Computed values

MgMnTe2 (P-4m2) by r²SCAN+rVV10 and PBEsol+U => k²_max (thickness-shear mode) 1.0 %, highest transverse thin-film piezoelectric coefficient e<sub>31</sub>,f 0.12 C/m², maximum harvesting FOM (e<sub>31</sub>,f)²/(ε_0ε_r) 0.2 GPa
sodium calcium aluminum phosphide Na<sub>3</sub>Ca<sub>3</sub>AlP<sub>4</sub> (#186) by r2SCAN meta-GGA => k²_max (thickness-shear mode) 1.8 %, highest transverse thin-film piezoelectric coefficient e<sub>31</sub>,f 0.35 C/m², maximum harvesting FOM (e<sub>31</sub>,f)²/(ε_0ε_r) 0.95 GPa
bismuth gallium oxide BiGaO<sub>3</sub> (#161) by r2SCAN meta-GGA => k²_max (thickness-shear mode) 74.4 %, highest transverse thin-film piezoelectric coefficient e<sub>31</sub>,f 9.05 C/m², maximum harvesting FOM (e<sub>31</sub>,f)²/(ε_0ε_r) 96.1 GPa
wurtzite CdSe (P63mc) by r²SCAN+rVV10 and r²SCAN => k²_max (thickness-shear mode) 3.1 %, highest transverse thin-film piezoelectric coefficient e<sub>31</sub>,f 0.34 C/m², maximum harvesting FOM (e<sub>31</sub>,f)²/(ε_0ε_r) 1.3 GPa
AsSe2 (C2) by r²SCAN+rVV10 and r²SCAN => k²_max (thickness-shear mode) 19.2 %, highest transverse thin-film piezoelectric coefficient e<sub>31</sub>,f 0.82 C/m², maximum harvesting FOM (e<sub>31</sub>,f)²/(ε_0ε_r) 3.1 GPa
Ag<sub>2</sub>GePbS<sub>4</sub> (#40) by r2SCAN meta-GGA => k²_max (thickness-shear mode) 28.7 %, highest transverse thin-film piezoelectric coefficient e<sub>31</sub>,f 0.95 C/m²
Sr2ZnP2 (Cmc21) by r²SCAN+rVV10 and r²SCAN => k²_max (thickness-shear mode) 27.1 %, highest transverse thin-film piezoelectric coefficient e<sub>31</sub>,f 1.79 C/m², maximum harvesting FOM (e<sub>31</sub>,f)²/(ε_0ε_r) 18.6 GPa
CuGeInSe<sub>4</sub> (#82) by r²SCAN+rVV10 and r²SCAN => k²_max (thickness-shear mode) 1.6 %, highest transverse thin-film piezoelectric coefficient e<sub>31</sub>,f 0.27 C/m², maximum harvesting FOM (e<sub>31</sub>,f)²/(ε_0ε_r) 0.7 GPa
yttrium scandium vanadium oxide YScV<sub>2</sub>O<sub>8</sub> (#119) by r2SCAN meta-GGA => k²_max (thickness-shear mode) 0.4 %, highest transverse thin-film piezoelectric coefficient e<sub>31</sub>,f 0.44 C/m², maximum harvesting FOM (e<sub>31</sub>,f)²/(ε_0ε_r) 0.9 GPa
ScNbIr2Sb2 (#31) by r2SCAN meta-GGA => k²_max (thickness-shear mode) 1.0 %, highest transverse thin-film piezoelectric coefficient e<sub>31</sub>,f 0.47 C/m², maximum harvesting FOM (e<sub>31</sub>,f)²/(ε_0ε_r) 1.1 GPa
copper beryllium gallium selenide CuBeGaSe<sub>3</sub> (#8) by r2SCAN meta-GGA => k²_max (thickness-shear mode) 0.8 %, highest transverse thin-film piezoelectric coefficient e<sub>31</sub>,f 0.15 C/m², maximum harvesting FOM (e<sub>31</sub>,f)²/(ε_0ε_r) 0.2 GPa
ScAuGe (F-43m) by r2SCAN meta-GGA => k²_max (thickness-shear mode) 2.3 %, highest transverse thin-film piezoelectric coefficient e<sub>31</sub>,f 0.52 C/m², maximum harvesting FOM (e<sub>31</sub>,f)²/(ε_0ε_r) 1.5 GPa
strontium tin sulfide Sr<sub>4</sub>SnS<sub>5</sub> (#79) by r²SCAN+rVV10 and r²SCAN => k²_max (thickness-shear mode) 0.2 %, highest transverse thin-film piezoelectric coefficient e<sub>31</sub>,f 0.18 C/m², maximum harvesting FOM (e<sub>31</sub>,f)²/(ε_0ε_r) 0.16 GPa
Hf2NiRuSb2 (I-42d) by r2SCAN meta-GGA => k²_max (thickness-shear mode) 0.5 %, highest transverse thin-film piezoelectric coefficient e<sub>31</sub>,f 0.32 C/m², maximum harvesting FOM (e<sub>31</sub>,f)²/(ε_0ε_r) 0.47 GPa
SrCaHf2O6 (Pmc21) by r2SCAN meta-GGA => k²_max (thickness-shear mode) 0.3 %, highest transverse thin-film piezoelectric coefficient e<sub>31</sub>,f 0.30 C/m², maximum harvesting FOM (e<sub>31</sub>,f)²/(ε_0ε_r) 0.39 GPa
ordered In<sub>0.5</sub>Al<sub>0.5</sub>N (#122) by r2SCAN meta-GGA => k²_max (thickness-shear mode) 3.1 %, highest transverse thin-film piezoelectric coefficient e<sub>31</sub>,f 0.63 C/m², maximum harvesting FOM (e<sub>31</sub>,f)²/(ε_0ε_r) 4.2 GPa
Ag<sub>3</sub>PSe<sub>4</sub> (#31) by r2SCAN meta-GGA => k²_max (thickness-shear mode) 3.8 %, highest transverse thin-film piezoelectric coefficient e<sub>31</sub>,f 0.39 C/m², maximum harvesting FOM (e<sub>31</sub>,f)²/(ε_0ε_r) 1.4 GPa
BCuSe<sub>2</sub> (#33) by r2SCAN meta-GGA => k²_max (thickness-shear mode) 0.2 %, highest transverse thin-film piezoelectric coefficient e<sub>31</sub>,f 0.15 C/m², maximum harvesting FOM (e<sub>31</sub>,f)²/(ε_0ε_r) 0.26 GPa
yttrium titanium oxide YTiO<sub>3</sub> (#9) by r²SCAN+U and HSE06 => k²_max (thickness-shear mode) 3.1 %, highest transverse thin-film piezoelectric coefficient e<sub>31</sub>,f 0.92 C/m², maximum harvesting FOM (e<sub>31</sub>,f)²/(ε_0ε_r) 4.4 GPa
In<sub>4</sub>N<sub>12</sub>P<sub>6</sub>S (#8) by r2SCAN meta-GGA => k²_max (thickness-shear mode) 8.0 %, highest transverse thin-film piezoelectric coefficient e<sub>31</sub>,f 1.25 C/m², maximum harvesting FOM (e<sub>31</sub>,f)²/(ε_0ε_r) 11.2 GPa
ordered Ga<sub>0.5</sub>Al<sub>0.5</sub>N (#26) by r2SCAN meta-GGA => k²_max (thickness-shear mode) 3.2 %, highest transverse thin-film piezoelectric coefficient e<sub>31</sub>,f 0.75 C/m², maximum harvesting FOM (e<sub>31</sub>,f)²/(ε_0ε_r) 6.3 GPa
La3(TeO6)(BO3) (P63) by r2SCAN meta-GGA => k²_max (thickness-shear mode) 0.4 %, highest transverse thin-film piezoelectric coefficient e<sub>31</sub>,f 0.25 C/m², maximum harvesting FOM (e<sub>31</sub>,f)²/(ε_0ε_r) 0.52 GPa
Mg<sub>2</sub>MoO<sub>7</sub>Se (#4) by r2SCAN meta-GGA => k²_max (thickness-shear mode) 4.2 %, highest transverse thin-film piezoelectric coefficient e<sub>31</sub>,f 0.36 C/m², maximum harvesting FOM (e<sub>31</sub>,f)²/(ε_0ε_r) 2.1 GPa
AgHgPS4 (Pc) by r2SCAN meta-GGA => k²_max (thickness-shear mode) 6.9 %, highest transverse thin-film piezoelectric coefficient e<sub>31</sub>,f 0.52 C/m², maximum harvesting FOM (e<sub>31</sub>,f)²/(ε_0ε_r) 2.3 GPa